Formula, Space group, Case, Method, Result
trigonal LaScNi₂Ga₂ (101̄0) surface, "P3̄m1, #164", "terminated by LaSc over NiGa and, on the other side, terminated by NiGa over NiGa", r2SCAN, mean surface energy γ 1.56 J/m²; isotropic part of the mean tensile surface stress 0.4 N/m
orthorhombic Sc₂ZrN₃ (011) surface, "Immm, #71", "terminated by a half-occupied layer of Sc over N and Zr and, on the other side, terminated by a half-occupied layer of Sc over N and Sc", r2SCAN, mean surface energy γ 2.55 J/m²; isotropic part of the mean tensile surface stress 0.2 N/m
cubic Sr₄As₂Te (100) surface, "Fd3̄m, #227", terminated by a half-occupied layer of Te over 2 Sr, r²SCAN+rVV10, mean surface energy γ 0.51 J/m²; height of occupied surface states above the valence-band maximum (VBM) 0.33 eV; depth of empty surface states below the conduction band minimum 0.15 eV; isotropic part of the mean tensile surface stress 0.3 N/m
UOF4, R3m, "(10-10) surface, ending in O over half a plane of F and U and, on the other side, ending in half a plane of F over 2 O", r2SCAN, mean surface energy γ 0.22 J/m²; height of occupied surface states above the valence-band maximum (VBM) 0.74 eV; depth of empty surface states below the conduction band minimum 0.13 eV; isotropic part of the mean tensile surface stress 0.5 N/m
cubic CuZnCr₄Se₈ (111) surface, "F4̄3m, #216", "terminated by Cr over Cu and, on the other side, terminated by Zn over 4 Se", r2SCAN, mean surface energy γ 0.77 J/m²; isotropic part of the mean tensile surface stress -0.1 N/m
hexagonal Y₁₀Sn₃Sb₃ (101̄1) surface, "P6̄2m, #189", "terminated by Sb over Y and, on the other side, terminated by 2 Y over Sn", r2SCAN, mean surface energy γ 1.13 J/m²; isotropic part of the mean tensile surface stress 1.1 N/m
orthorhombic Sr₄Fe₄O₁₁ (021) surface, "Cmmm, #65", "terminated by O over Fe₄O₅ and, on the other side, terminated by Sr₄O₄ over O", r²SCAN+U, mean surface energy γ 1.17 J/m²; isotropic part of the mean tensile surface stress 1.8 N/m
monoclinic Cu₂HgSiTe₃Se (110) surface, "Cm, #8", "terminated by a half-occupied layer of Hg over Te, Cu and Se and, on the other side, terminated by a half-occupied layer of Hg over Te, Cu and Te", r²SCAN+rVV10, mean surface energy γ 0.49 J/m²; isotropic part of the mean tensile surface stress 0.1 N/m
tetragonal Y₅MgCu₄ (100) surface, "P4/mmm, #123", "terminated by MgCu₄ over 5 Y and, on the other side, terminated by 5 Y over MgCu₄", r2SCAN, mean surface energy γ 1.38 J/m²; isotropic part of the mean tensile surface stress 0.8 N/m
tetragonal Ba₂TbNbO₆ (001) surface, "I4/m, #87", "terminated by O over 2 Ba and, on the other side, terminated by TbNbO₄ over O", r2SCAN, mean surface energy γ 1.07 J/m²; height of occupied surface states above the valence-band maximum (VBM) 0.74 eV; isotropic part of the mean tensile surface stress 1.5 N/m
V3Te4, C2/m, "(001) surface, ending in half a plane of V over Te", r2SCAN, mean surface energy γ 0.77 J/m²; isotropic part of the mean tensile surface stress -0.3 N/m
orthorhombic Ga(NH₃)F₃ (102) surface, "Aem2, #39", "terminated by a half-occupied layer of F over NH₂ and, on the other side, terminated by a half-occupied layer of F over F", r²SCAN+rVV10, mean surface energy γ 0.63 J/m²; isotropic part of the mean tensile surface stress 0.4 N/m
tetragonal LaRuBN (110) surface, "P4/nmm, #129", "terminated by Ru over LaBN and, on the other side, terminated by LaBN over Ru", r2SCAN, mean surface energy γ 1.33 J/m²; isotropic part of the mean tensile surface stress 1.9 N/m
rhombohedral Zn₃InGaO₆ (011̄5) surface, "R3m, #160", "terminated by 2 O over ZnGa and, on the other side, terminated by 2 O over 2 Zn", r2SCAN, mean surface energy γ 1.45 J/m²; isotropic part of the mean tensile surface stress 1.4 N/m
orthorhombic La₅Ni₆In₁₁ (110) surface, "Cmmm, #65", "terminated by In over La and Ni and, on the other side, terminated by La over Ni", r2SCAN, mean surface energy γ 1.12 J/m²; isotropic part of the mean tensile surface stress 1.4 N/m
Zr3Cu4Si4, Immm, "(001) surface, ending in half a plane of Zr over 2 Cu and, on the other side, ending in half a plane of Zr over ZrSi2", r2SCAN, mean surface energy γ 1.93 J/m²; isotropic part of the mean tensile surface stress 1.0 N/m
rhombohedral Nb₂Zn₃Al (011̄2) surface, "R3̄m, #166", "terminated by a half-occupied layer of Nb over 2 Zn and, on the other side, terminated by a half-occupied layer of Nb over ZnAl", r2SCAN, mean surface energy γ 2.19 J/m²; isotropic part of the mean tensile surface stress 1.5 N/m
cubic Yb₄As₃ (100) surface, -, "terminated by As over 2 Yb and, on the other side, terminated by 2 Yb over 2 As", r²SCAN+rVV10, mean surface energy γ 1.28 J/m²; isotropic part of the mean tensile surface stress 0.4 N/m
tetragonal AgTe₂Se (112) surface, "I4mm, #107", "terminated by AgTe over TeSe and, on the other side, terminated by TeSe over AgTe", r²SCAN+rVV10, mean surface energy γ 0.46 J/m²; isotropic part of the mean tensile surface stress -0.1 N/m
Sr2Pd, Pnma, "(101) surface, ending in Sr over Sr and, on the other side, ending in Pd over Sr", r2SCAN, mean surface energy γ 0.46 J/m²; isotropic part of the mean tensile surface stress 1.1 N/m
hexagonal LaInO₃ (213̄0) surface, "P6₃cm, #185", "terminated by In₀.₅O (out of LaInO₃) over a half-occupied layer of O, LaIn₀.₅O (out of LaInO), a half-occupied layer of O and LaInO₃ and, on the other side, terminated by a half-occupied layer of O over 0.5 In (out of LaInO), a half-occupied layer of O, LaIn₀.₅O₂ (out of LaInO₃) and LaInO₃", r2SCAN, mean surface energy γ 0.86 J/m²; height of occupied surface states above the valence-band maximum (VBM) 0.29 eV; isotropic part of the mean tensile surface stress 0.5 N/m
cubic ScCu₄In (111) surface, "F4̄3m, #216", "terminated by 3 Cu over In and, on the other side, terminated by Sc over Cu", r2SCAN, mean surface energy γ 1.76 J/m²; isotropic part of the mean tensile surface stress 0.5 N/m
tetragonal Y₂Pd₅Si₂ (001) surface, "P4/mmm, #123", "terminated by 2 Pd over Si and, on the other side, terminated by YPd over 2 Pd", r2SCAN, mean surface energy γ 1.54 J/m²; isotropic part of the mean tensile surface stress 0.7 N/m
orthorhombic Ca₃Zn₉Al₂ (011) surface, "Immm, #71", "terminated by Zn over Zn and CaZnAl and, on the other side, terminated by Zn over CaZnAl", r2SCAN, mean surface energy γ 0.99 J/m²; isotropic part of the mean tensile surface stress -0.1 N/m